Computed values

When Ta3Sb(PO4)6 (R3) (at 300 K) is calculated with r2SCAN, the lattice contribution to the thermal conductivity is 1.0 W m-1 K-1, the isotope-pure lattice thermal conductivity (LTC) is 1.0 W m-1 K-1, the phonon thermal conductivity κ$_{ph}$ in grains of size 100 nm is 0.94 W m-1 K-1, the phonon thermal diffusivity is 0.55 mm²/s and the specific-heat-weighted anharmonic phonon linewidth in percent of frequency is 3.5.

When Cs3OsO5 (Cmcm) is calculated with r2SCAN, the electric field gradient V$_{zz}$ at Os is -53.5 ×10²¹ V/m², the η$_{Q}$(Os) is 0.51, the size of the Os NMR quadrupolar coupling C$_{Q}$ is 1112 MHz and the highest Os NQR frequency is 580 MHz.

When holes in K4P3 (Cmcm) is calculated with r2SCAN with spin–orbit coupling (remark: The undoped crystal's own electrons and holes change the coefficient by 10 μV/K or more up to 10²¹ per cm³ at 300 K, up to 10²¹ at 600 K and up to 10²¹ at 900 K, and the second set's often at heavier doping and lower temperature too. Those values, of which some even have their sign reversed, hang on the overlap, and on giving electrons and holes the same relaxation time. r2SCAN can close a real gap. HSE06 gives these bands no gap), the thermopower at 900 K for a doping level of 1e+20 cm⁻³ is 3 μV K⁻¹ and the thermopower at 900 K for a doping level of 1e+21 cm⁻³ is -6 μV K⁻¹.

We ran HSE06 on Ba$_{2}$TiO$_{3}$F (P4/nmm) and found that its calculated electronic band gap is 1.70 eV.